DFT results

amorphous InGaZnO4, O atom (bonded to 1 In, 1 Ga and 1 Zn; 3.51 Å from the defect) at an O vacancy holding one H (charge -1; as H on metal; the missing O was bonded to 2 Ga and 1 Zn; nearest metals Ga at 1.9 Å, Zn at 2.1 Å, Ga at 2.7 Å, Ga at 3.1 Å and Zn at 3.4 Å)
functional: HSE06 on r²SCAN geometries
remark: such values missed their lab check; a learned potential made the glass; it may ionize in a larger cell; metals trap two of the electrons, and in HSE06 such forms are almost never as stable as charge +1
quadrupole coupling C_Q of ¹⁷O: 5.54 MHz

ruthenium aluminide (Pm-3m), free-standing (100) slab, 1.04 nm thick,, 7 atomic layers, both faces Al-terminated
functional: r2SCAN
remark: not checked against measurements
excess energy over the bulk crystal (0 K, surplus atoms referred to Al metal): 0.104 eV/atom
excess energy per nominal surface area (0 K, surplus atoms referred to Al metal): 0.66 J/m²

elementary step RuH2(PF3)4* + H* → RuH(PF3)4* + H2* on Ru(0001)
functional: rev-vdW-DF2
remark: this method puts whole depositions too far uphill; an adsorbed state has a lower form, perhaps behind a barrier; a bond is so stretched that an adsorbate may be little more than its pieces
reaction energy (each species adsorbed separately): -1.26 eV

loss of PH3 from TiF4(PH3) to give TiF4 in the gas phase
functional: B2GP-PLYP-D3(BJ)//ωB97X-D3(BJ)
remark: not checked against measurements
bond dissociation energy at 0 K: 0.26 eV

initially bare wurtzite ZnO(10-10) after substituting 2 Br for each of 6.0 O per nm², removal of one surface atom as ZnBr2(g), 1.34 nm² cell
functional: r²SCAN+rVV10
remark: not checked against measurements; an upper bound
removal energy (at the easiest site found, with any ligands taken from the surface): 1.54 eV

amorphous indium gallium zinc oxide with an atomic ratio of In:Ga:Zn = 5:1:6, In atom (bonded to 5 O; 3.33 Å from the defect) at an O vacancy holding two H (charge 0; as two H on metals; the missing O was bonded to 1 In and 3 Zn; nearest metals Zn at 1.9 Å, Zn at 1.9 Å, In at 2.1 Å, Zn at 2.2 Å and In at 3.6 Å)
functional: r2SCAN
remark: not checked against measurements; a learned potential made the glass; with the core hole its sign may differ
initial-state In 1s binding-energy shift (relative to its element's mean in the defect-free film): 0.09 eV
initial-state In 1s binding-energy shift (relative to the same atom without the defect): 0.10 eV

the gas-phase dissociation Se(NH2)(OiPr) → Se(NH2) + OiPr
functional: PBE0-D3(BJ)//ωB97X-D3(BJ)
remark: not checked against measurements
bond dissociation energy at 0 K: 2.16 eV

amorphous In-Zn mixed oxide with a molar In-to-Zn ratio of 1:3, O atom (bonded to 1 In and 3 Zn; 3.04 Å from the defect) at interstitial H (charge +1; as a hydroxyl; nearest metals Zn at 2.1 Å, Zn at 2.4 Å, In at 2.6 Å, In at 2.7 Å and Zn at 2.7 Å)
functional: r2SCAN
remark: such values missed their lab check; a learned potential made the glass; includes a lasting rearrangement of the glass; the sign means little, as η is near 1
quadrupole coupling C_Q of ¹⁷O: 1.22 MHz
field-gradient asymmetry η: 0.96

Br⁺ fragment ion production via e⁻ + SeBr2 → SeBr + Br⁺ + 2e⁻ in the gas phase
functional: PBE0-D3(BJ)//ωB97X-D3(BJ)
remark: not checked against measurements
thermochemical threshold energy at 0 K: 13.80 eV

hydroxylated monoclinic ZrO2(-111), with 4.5 bridging OH per nm², reaction O-H* + Hf(OtBu)4 → O-Hf(OtBu)3* + tBuOH (Hf(OtBu)4 = tetrakis(tert-butoxo)hafnium), 1.33 nm² cell
functional: r²SCAN+rVV10
Bader charge of the reacting H atom at the transition state: 0.63 e
Bader charge of the reacting Hf atom at the transition state: 2.70 e

clean Mo(110) surface, reaction Ru(EtCp)2 → Ru(EtCp)* + EtCp* (Ru(EtCp)2 = bis(ethylcyclopentadienyl)ruthenium), 1.12 nm² cell
functional: optB88-vdW//r²SCAN+rVV10
remark: not checked against measurements
reaction energy (from the separated reactants to the adsorbed products, with the surface annealed): -3.95 eV

Si(100)-(2×1) with two H per dimer, one on each dimer atom, reaction HfCpCl3 → Hf(C5H5)Cl2* + Cl* (opening one of the surface's Si-Si bonds; HfCpCl3 = trichloro(cyclopentadienyl)hafnium), 1.18 nm² cell
functional: HSE06-D3(BJ)//r²SCAN+rVV10
remark: r2SCAN+rVV10 missed its lab check on barriers
activation barrier (from the adsorbed state): 1.68 eV
transition-state energy (relative to the separated reactants): 1.01 eV